We ran r2SCAN on Bi1 Cs1 H1 in C2/m, monoclinic and found that its Voigt–Reuss–Hill shear modulus is 4.64 GPa, its polycrystalline Young's modulus (Hill) is 11.80 GPa, its Poisson's ratio (Voigt–Reuss–Hill average) is 0.272, its longitudinal acoustic velocity (polycrystalline average) is 1.709 km/s and its aggregate shear-wave velocity V_S is 0.957 km/s.
We ran HSE06+D3(BJ) on As1 F1 O1 in P21, monoclinic (starting from the P1 structure) and found that its theoretical minimum direct energy gap is 5.748 eV and its energy per atom referenced to the P21 structure is 0.00 meV per atom.
We ran rVV10 on C5H13Cl3N2Mg in P21 and found that its lowest zone-centre optic mode frequency (negative when imaginary) is 38.09 cm-1.
We ran rev-vdW-DF2 on Re2 S5 Te3 W2 in P3m1, trigonal (+2% biaxial strain in (0001), no Poisson relaxation) and found that its mean density of states in a window of roughly ±0.4 eV centred on E_F is 0.404 states/eV per atom, its strain energy is 10.09 meV per atom and its mean in-plane stress σ_∥ (positive = tensile) is 3.869 GPa.
When chromium antimonate in Cmmm, orthorhombic is calculated with HSE12s, the largest on-site spin moment is 2.896 Bohr magnetons.
When In1 Ni2 in Pnma, orthorhombic is calculated with r2SCAN, the enthalpy of formation is -0.06 eV/atom.
We ran optPBE-vdW on C6H9GaF3NO in P21/c and found that its mean atomic volume is 10.0 Å^3/atom.
When V6WPd in Pmmm is calculated with PBEsol, the mean atomic volume is 13.4 Å^3/atom.
We ran PET-OMat-S (machine-learned potential) on Y2C3 in I-43d (+2.4% uniaxial strain along [001]) and found that its strain energy is 4.964 meV per atom and its stress along the uniaxial loading direction (positive for tension) is 4.627 GPa.
When Nb1 Sn4 Ta1 in I422, tetragonal (+1.5% biaxial strain parallel to (110)) is calculated with HSE06, the mean density of states in a window of roughly ±0.2 eV centred on E_F is 0.485 states/eV per atom, the strain energy is 6.968 meV per atom and the mean in-plane stress σ_∥ (positive = tensile) is 3.264 GPa.
When Hf2 Ni1 Si4 Ta1 in Pmm2, orthorhombic is calculated with MS-PBEl, the mean density of states in a window of roughly ±0.2 eV centred on E_F is 0.502 states/eV per atom.
We ran SevenNet-l3i5 (machine-learned potential) on Au1 Ba2 Cd4 Ir1 in Amm2, orthorhombic and found that its Voigt–Reuss–Hill shear modulus is 11.90 GPa, its polycrystalline Young's modulus (Hill) is 31.67 GPa, its Poisson's ratio (Voigt–Reuss–Hill average) is 0.330, its longitudinal acoustic velocity (polycrystalline average) is 2.396 km/s, its aggregate shear-wave velocity V_S is 1.206 km/s and its Debye temperature from elastic constants is 132.2 K.
When Co1 Mo15 in Pm-3m, cubic (uniaxial strain ∥ [111]: +1.5%, transverse dimensions constant) is calculated with PBEsol, the mean density of states in a window of roughly ±0.4 eV centred on E_F is 0.807 states/eV per atom, the DOS spin polarization near E_F is -3.69 %, the largest on-site spin moment is 1.280 Bohr magnetons, the strain energy is 3.944 meV per atom and the stress along the uniaxial loading direction (positive for tension) is 5.871 GPa.
When Al3 B1 N1 P3 in Cm, monoclinic (+2% biaxial strain parallel to (010)) is calculated with PBEsol, the strain energy is 8.789 meV per atom and the mean in-plane stress σ_∥ (positive = tensile) is 4.569 GPa.
We ran PBEsol on Br2 I4 In2 Zr1 in C2/m, monoclinic and found that its enthalpy of formation is -1.00 eV/atom.
When Cu3AsS4 in Pmn21 is calculated with LDA (remark: doubtful: it includes the strain energy of another functional's geometry), the enthalpy of formation is -0.31 eV/atom. As measured, Cu3AsS4 (Pmn21) has a formation enthalpy of -179 kJ/mol, or -0.2319 eV/atom (enargite, 298.15 K).
When Ag2 Ga3 Sr1 in P6/mmm, hexagonal is calculated with MS0, the mean density of states in a window of roughly ±0.2 eV centred on E_F is 0.276 states/eV per atom.
We ran SevenNet-0 (machine-learned potential) on Ge2 Hf3 Ni3 Si1 in P-62m, hexagonal (+1.2% biaxial strain parallel to (10-10)) and found that its mean atomic volume is 15.2 Å^3/atom.
We ran HSE06+D3 on sulphur in P21/c, monoclinic (uniaxial strain ∥ [001]: -3.6%, transverse dimensions constant) (remark: doubtful: the k-points may have missed a band edge, or a crossing of bands) and found that its theoretical E_gap is 3.51 eV. When unstrained S (Fddd) is measured, the band gap is 2.65 eV (298 K).
We ran WC on potassium tetrachloroplumbate(II) in C2/m, monoclinic and found that its m_e* is 0.74 m0.
When BaSrNiVO6 in F-43m is calculated with PBEsol, the density ρ is 6.263 g cm⁻³, the avg. NN distance r_NN is 2.062 Å, the cell length a is 7.701 Å and the avg. NN distance at the Ni site (6 neighbors) is 1.963 Å.
When LaRhPdSbAs in P4/nmm is calculated with PBEsol, the mean density of states in a window of roughly ±0.2 eV centred on E_F is 0.441 states/eV per atom.
When Mg3HfTi2Ag6 in Cmmm (+2% uniaxial strain along [100], other dimensions held) is calculated with r2SCAN, the avg. NN distance r_NN is 2.870 Å, the minimum distance from Mg to its nearest neighbors is 2.865 Å and the longest Mg bond length in the first coordination shell is 3.122 Å.
When LaErNi4Ga2 in P-6m2 is calculated with PET-OMat-S (machine-learned potential), the Voigt–Reuss–Hill shear modulus is 36.80 GPa, the polycrystalline Young's modulus (Hill) is 96.87 GPa, the second-order elastic constant C11 is 178.3 GPa, the second-order elastic constant C12 is 82.34 GPa, the second-order elastic constant C13 is 47.71 GPa and the second-order elastic constant C33 is 112.5 GPa.